Computed values

With transition-state theory on HSE06-D3(BJ)//r2SCAN+rVV10, we obtain for the reaction O-Si(SiCl3)Cl2* + H2O + NH3 → O-Si(SiCl3)Cl(OH)* + NH3·HCl (co-reactant's ligand exchange; following O-H* + Si2Cl6 → O-Si(SiCl3)Cl2* + HCl; the grafted Si is bonded to one O of the surface; SiCl3 = trichlorosilyl) on α-cristobalite SiO2(101) with 4.9 single silanols per nm² (1.63 nm² cell) (remark: r2SCAN+rVV10 missed its lab check on barriers; the products lie above the transition state) a common logarithm of the rate coefficient in s⁻¹ for reaction from the adsorbed state at T = 100 °C of 9.4, a common logarithm of the rate coefficient in s⁻¹ for reaction from the adsorbed state at T = 200 °C of 10.0, a common logarithm of the rate coefficient in s⁻¹ for reaction from the adsorbed state at T = 300 °C of 10.4 and a common logarithm of the rate coefficient in s⁻¹ for reaction from the adsorbed state at T = 400 °C of 10.7. With transition-state theory on HSE06-D3(BJ)//r2SCAN+rVV10, we obtain for the etch step (*N)2SiF2 + HF(g) → (*N)SiF3 + *NH (HF breaking the Si-N back bond; once the site has reacted with 1 HF) on amorphous Si3N4 with 4.3 NH2 and 4.3 NH per nm² (at the Si that starts bonded to F at 1.59, F at 1.61, N at 1.73 and N at 1.75 Å, whose 1.73 Å bond breaks, 1.16 nm² cell) (remark: r2SCAN+rVV10 missed its lab check on barriers; a proton is already shared or passed in the adsorbed state; its edge-sharing tetrahedra may be unusually reactive; one patch of a glass that a learned potential made; one site of one small amorphous model; the surface is metastable, as it has a lower form) a common logarithm of the rate coefficient in s⁻¹ for crossing the barrier from the adsorbed state at 25 °C of -13.6, a common logarithm of the rate coefficient in s⁻¹ for crossing the barrier from the adsorbed state at 250 °C of -2.1 and a common logarithm of the rate coefficient in s⁻¹ for crossing the barrier from the adsorbed state at 600 °C of 4.0. Calculations on the reaction Al(CH3)2* → AlCH3* + CH3* (decomposition of an adsorbed fragment; the group's CH3 moves to a surface Ge atom that is three or more bonds from its site, and its Al atom bonds to a surface Ge atom that is two bonds from its site) at the two atoms of one dimer (Ge-Al(CH3)2 and Ge-CH3) on (001)-(2×1) surface of Ge, clean away from the reaction site (2.56 nm² cell) with transition-state theory on HSE06-D3(BJ)//r2SCAN+rVV10 (remark: r2SCAN+rVV10 missed its lab check on barriers; a state with two lone dangling bonds may have a lower, spin-polarized form) yield a log₁₀ of the first-order rate constant for barrier crossing at 300 °C, in s⁻¹ of 6.5, a log₁₀ of the first-order rate constant for barrier crossing at 400 °C, in s⁻¹ of 7.3 and a log₁₀ of the first-order rate constant for barrier crossing at 500 °C, in s⁻¹ of 7.9. With transition-state theory on r2SCAN+rVV10, we obtain for the etch step (*Si)2(*SiF)SiF + HF(g) → (*Si)2SiF2 + *SiHF (HF breaking the Si-Si dimer bond; biaxially strained by +2%) on Si(100)-2×1 with the dangling bond of every dimer atom saturated by one F (1.23 nm² cell) (remark: this method missed its lab check on barriers) a common logarithm of the rate coefficient in s⁻¹ for crossing the barrier from the adsorbed state at 25 °C of -12.5, a common logarithm of the rate coefficient in s⁻¹ for crossing the barrier from the adsorbed state at 250 °C of -1.8 and a common logarithm of the rate coefficient in s⁻¹ for crossing the barrier from the adsorbed state at 600 °C of 3.9.